Computed values

reaction chd* → cyclo[CH2CHCHCHCHCH]* + H* on Rh(111) precovered with 2.5 Me-amd per nm², 1.57 nm² cell, Me-amd: N,N'-dimethylacetamidinate, chd: 1,3-cyclohexadiene by rev-vdW-DF2 => carbon-hydrogen distance in the activated complex (bond being broken) 1.31 angstrom, TS imaginary mode frequency with a frozen slab (absolute value) 245 1/cm, net adsorbate charge at the transition state from Bader analysis -0.21 e, ΔE_ZPE‡ for the forward reaction -0.12 eV
free-standing (010) slab of polar orthorhombic (Pca21) Hf0.5Zr0.5O2 with 6 cation layers, polar axis c, Hf and Zr in alternate planes, 2×1 cell, bare, doped with 1 Sr for Hf and 1 O vacancy per 53 Å² cell, dopants in the outermost cation layer by r²SCAN+rVV10 (remark: not checked against measurements) => E_sol (from rock-salt SrO, releasing m-HfO2) -1.302 eV per Sr, ΔE_vac(doped) − ΔE_vac(undoped) with ΔE_vac taken as dopant-side face minus far face -1.51 eV